Computed values

double hexagonal close-packed lanthanum by revPBE => calculated E_gap 0.00 eV; vs lab value: band gap 0 eV (a metal, no gap)
ordered Ga₀.₅Al₀.₅Sb (Pm, #6) by DFT (r2SCAN) => unit-cell edge length a 7.538 Å, lattice parameter b 4.359 Å, c 10.66 Å
TiOTe (P3m1, #156), Fe-for-Ti substitution, site fraction 1/9 by DFT-PBEsol => unit-cell edge length a 3.281 Å, c 6.022 Å, average bond length at the dopant site (3 nearest neighbors) 2.262 Å, change in average atomic volume 0.557 %
Sn₂Ge₂SSe₃ (Pm, #6) by rev-vdW-DF2 => calculated direct band gap 0.835 eV
Ga₃Al₂As₃P₂ (Cm, #8) by PBE+D3(BJ) => hole effective mass mh* harmonically averaged over directions 0.199 m₀, energy of mixing ΔE_mix (reference states: Ga₃Al₂P₅ and Ga₃Al₂As₅, both in space group Cm) 9.193 meV/atom
TlBS3 (P21/c), (010) surface, 11.8 Å film by HSE06@PBE => valence band maximum below the vacuum level 5.34 eV
In₅GaSe₆, 2D form by DFT-PBEsol (remark: doubtful) => electron affinity 4.35 eV
In2GaAlSb4 (P3m1), Zn substituting for In (site 2 of 2), 1 in 8 by DFT-PBE => unit-cell edge length a 4.498 Å, c 14.92 Å, average bond length at the dopant site (4 nearest neighbors) 2.658 Å, change in average atomic volume -1.803 %
ordered Cd₀.₅Zn₀.₅Se(11-20) slab (P3m1, #156), film thickness 8.3 Å by DFT-PBEsol => valence band maximum below the vacuum level 5.84 eV
MoSTe (R3m), sheet, 1 layer by r2SCAN+D3(BJ) => mean nearest-neighbour distance 2.520 Å, thickness between the outermost atoms 3.357 Å, unit-cell edge length a 3.351 Å
LaY(11-20) slab (P3m1, #156), film thickness 3.7 Å by DFT-PBE => surface formation energy 0.97 J/m²
SnSi₅Ge₃C₃ (Cm, #8) by DFT-PBE => average DOS within approximately ±0.4 eV of the Fermi level 0.098 states/eV per atom, energy of mixing ΔE_mix (reference states: SnSi₅Ge₆ and SnSi₅C₆, both in space group Cm) 307.6 meV/atom
gold (Au), thin (111)-oriented layer, ~7 Å thick, outermost Au replaced by Ni by RPBE => work function φ 4.62 eV
TiAuCu₂(110) slab (P4/mmm, #123), film thickness 6.7 Å by BLYP => work function φ 3.83 eV
TiMoSe4 (P-6m2), Ta substituting for Mo, 1 in 4 by rev-vdW-DF2 => average DOS within approximately ±0.4 eV of the Fermi level 0.467 states/eV per atom
HfWC (P3m1) by SevenNet-l3i5 (machine-learned potential) => K0 246 GPa
cubic perovskite lithium barium fluoride, neutral missing Ba atom, relative to the pure elements, supercell of 40 atoms by AM05 (remark: doubtful: it includes the strain energy of another functional's geometry) => E_f 13.04 eV
Ga₂AlAsSb₂(11-20) slab (P3m1, #156), film thickness 8.5 Å by DFT (r2SCAN) => mean nearest-neighbour distance 2.545 Å, vertical distance between the film's topmost and bottommost nuclei 7.210 Å, shortest nearest-neighbor distance 2.422 Å
ordered In₀.₅Ga₀.₅P (Pm, #6), C-for-P substitution (site 4 of 6), site fraction 1/12 by PBE+D3 (remark: doubtful: it includes the strain energy of another functional's geometry) => substitutional energy 2.92 eV
HfTaSSe₃ (Cm, #8) by PBE+D3(BJ) => unit-cell edge length a 13.53 Å, lattice parameter b 3.534 Å, c 6.144 Å, D_calc 7.975 g/cc, mean nearest-neighbour distance 2.547 Å, lattice angle β of the conventional cell 117.0 °
NaInS₂ (R-3m, #166) by PW91 => calculated widest DOS gap near the Fermi level EF 1.876 eV, calculated electronic gap between occupied and empty levels 1.876 eV; vs lab value: band gap 2.3 eV
CoNiAl₂(001) slab (P2₁, #4), film thickness 9.1 Å by DFT-PBEsol => surface formation energy 2.72 J/m²
VNbCN (P3m1, #156), Pb-for-Nb substitution, 25% Pb doping by DFT-PBE => average DOS within approximately ±0.4 eV of the Fermi level 0.512 states/eV per atom
orthorhombic stannous fluoride(001) slab, film thickness 16.5 Å by DFT-PBE => electron affinity 2.01 eV